CH2CHCHC adsorbed on Si-terminated NbSi2(10-12)
functional: optB88-vdW//rev-vdW-DF2
remark: the same calculation in rev-vdW-DF2 missed its lab check
formation energy (against CH4(g) and H2(g)): 3.68 eV

reaction in which gaseous WF6 and Al(N(CH3)2)3 swap ligands to produce gaseous W(N(CH3)2)F5 and Al(N(CH3)2)2F
functional: ωB97M-V//ωB97X-D3(BJ)
remark: not checked against measurements
reaction enthalpy at 298 K: -83.1 kJ/mol
Gibbs energy of reaction at 100 °C and 1 bar: -98.5 kJ/mol
Gibbs energy of reaction at 200 °C and 1 bar: -102.1 kJ/mol
Gibbs energy of reaction at 300 °C and 1 bar: -105.7 kJ/mol
Gibbs energy of reaction at 400 °C and 1 bar: -109.1 kJ/mol

splitting of CH3C(O)2CHC(CH3)O* into co-products CH3C(CH)O* and CH3C(O)O* on the (321) face of molybdenum
functional: harmonic transition-state theory on r2SCAN+rVV10//rev-vdW-DF2
remark: the same calculation in rev-vdW-DF2 missed its lab check on barriers
log10 of the forward rate constant in s⁻¹ (200 °C): 8.8
log10 of the forward rate constant in s⁻¹ (300 °C): 9.6
log10 of the forward rate constant in s⁻¹ (400 °C): 10.1
log10 of the backward rate constant in s⁻¹ (300 °C, per site at unit coverages): 2.3

a-Al2O3 with an OH site density of 7.2 sites/nm², tricarbonyl(cycloheptatriene)molybdenum adsorbed on a full inhibitor layer of bis(dimethylamino)dimethylsilane (bound by SiMe2(NMe2)2 + H* → SiC4H12N* + C2H7N; 1.8 per nm²), less one molecule per cell,, slab cell with a surface area of 1.11 nm²
functional: transition-state theory on rev-vdW-DF2//r2SCAN+rVV10
remark: not checked against measurements; one patch of a glass that a learned potential made; the slab has a lower form; with estimated vibrations
Arrhenius activation energy of molecular desorption (250 °C): 0.82 eV
log10 of the rate constant of molecular desorption in s⁻¹ (150 °C): 9.4
log10 of the rate constant of molecular desorption in s⁻¹ (250 °C): 11.3
log10 of the rate constant of molecular desorption in s⁻¹ (350 °C): 12.6

silanol-terminated α-quartz SiO2(0001) slab (geminal SiOH: 9.7 nm⁻²), intact adsorbed GaMe3, adsorption density 0.70 nm⁻²
functional: r2SCAN on r2SCAN+rVV10 geometries
shift of the vacuum level by the adsorbate (relative to the adsorbate-free surface): 0.10 eV

zircon-type HfSiO4, Y_Hf defect
functional: r2SCAN with HSE06 band edges + a polaron self-interaction correction
remark: this method missed its lab check on levels
zero phonon line (electron capture at charge 0): 6.38 eV
relaxation energy (electron capture at charge 0): 1.09 eV
mean phonon energy (electron capture at charge 0): 75 meV
lower bound on the Huang Rhys factor (electron capture at charge 0): 14.6
classical barrier to nonradiative capture (electron capture at charge 0): 6.42 eV
emission width at 300 K (electron capture at charge 0): 0.71 eV

dissociation of adsorbed Si3H8 into adsorbed SiH3SiH2 and SiH3 on Ni/Si-terminated NiSi(010) (lattice parameters b < a < c)
functional: harmonic transition-state theory on optB88-vdW//rev-vdW-DF2
remark: the same calculation in rev-vdW-DF2 missed its lab check on barriers
log10 of the reaction probability per collision from the gas (300 °C): -0.8

C11b-MoSi2 (103)[010] STGB with interstitial N, most energetically favourable interstice, solute density of one atom per 0.99 nm²
functional: r2SCAN meta-GGA
remark: not checked against measurements
segregation energy from an interstitial site in bulk MoSi2 (negative if bound): -1.38 eV

the gas-phase oxidative addition MoCp2 + SiH2Cl2 → Mo(SiH2Cl)Cp2Cl
functional: ωB97X-D3(BJ)
remark: spin-contaminated
activation entropy at 298 K and 1 bar (from separated reactants, singlet path): -189.8 J/(mol K)
zero-point contribution to the activation enthalpy (from separated reactants, singlet path): 5.3 kJ/mol

monoclinic HfO2 (space group P2_1/c), Ta_i defect, charge -2, spin 1/2, about C1 symmetry, nucleus: O with 4 Hf at 2.15 to 2.27 Å and 1 Ta at 2.22 Å, 2.22 Å from the atom with the most spin
functional: r2SCAN on HSE06 geometries
remark: this charge is never the stable one
net spin on the atom (in its Voronoi cell): 0.035 electrons

Cl substituting for Si at the coincidence interface of B20 CoSi(001) with bcc Ta(110), 1 solute per 1.15 nm², 6:15 surface unit cell match, twist angle 1°, Ta strain 2.7% and -3.2%
functional: GGA-PBEsol
remark: not checked against measurements; an idealized interface, with no sites tried inside the Ta; the interface was relaxed in a higher electronic state
segregation energy from a substitutional site in bulk CoSi (negative if bound) (most stable site): -2.24 eV

electron-induced heterolytic cleavage CF2ClBr → CF2Br⁺ + Cl⁻ in the gas phase
functional: PBE0-D3(BJ)//ωB97X-D3(BJ)
remark: not checked against measurements
thermochemical threshold energy at 0 K: 8.23 eV